First-principles data

| formula | space group | system | theory | density of electronic states g(E) within roughly 0.4 eV on either side of the Fermi level [states/eV per atom] | electron spin polarization in an energy window around E$_{F}$ [%] | total spin magnetic moment of the cell [μB] | max. atomic spin moment m$_{s}$ [μB] |
|---|---|---|---|---|---|---|---|
| Cr$_{3}$WO$_{8}$ | Cmmm | V$_\text{O}^{0}$ defect (site 1 of 3), cell size N$_{atoms}$ = 24 | DFT-PBE | 0.296 | 66.45 | 17.66 | 2.895 |